DFT results

zinc-blende Si0.5Ge0.5, F_i, an ordered alloy, charge 0, spin 1/2, about Cs symmetry, nucleus: Si with 4 Ge at 2.38 to 2.40 Å, 5.51 Å from the atom with the most spin, mean of 2 alike by r2SCAN on HSE06 geometries (remark: this charge is never the stable one) -> net spin on the atom (in its Voronoi cell) 0.025 electrons
diamond cubic Si (Fd-3m), Pt on Si's site next to interstitial C, charge -1, spin 1/2, about Cs symmetry, nucleus: Si with 1 C at 1.87 Å, 3 Si at 2.30 to 2.51 Å and 1 Pt at 2.40 Å, 1.87 Å from the atom with the most spin, mean of 2 alike by PBEsol on HSE06 geometries (remark: another electronic state than HSE06's) -> net spin on the atom (in its Voronoi cell) 0.050 electrons